Computed values

We ran GGA-PBEsol on the (010) surface of Rh6CuAl5 [Cmmm] (6.3 Å film) and found that its surface energy is 2.33 J/m².

When Sc6Sb3AsSe2(010) [C2/m, no. 12] (5.9 Å film) is calculated with GGA-PBEsol, the density of states within about 0.2 eV of the Fermi level is 0.607 states/eV per atom.

We ran HSE12s+SOC on RhLiRb2Br6(10-10) [P-3m1, no. 164] (6.3 Å film) (remark: doubtful: it includes the strain energy of another functional's geometry) and found that its surface energy is 0.09 J/m².

When a thin film exposing the (110) face of GaFeV (about 10 Å thick, with In for the outermost Ga) is calculated with GGA-PBEsol, the density of states within about 0.2 eV of the Fermi level is 0.858 states/eV per atom, the spin polarisation near the Fermi level is -0.48 % and the largest spin moment on one atom is 0.491 μB.